DFT results

crystal	symmetry	theory	magnetic moment [μB/atom]
Ca2Au3Sb	Pmm2	r²SCAN	0.0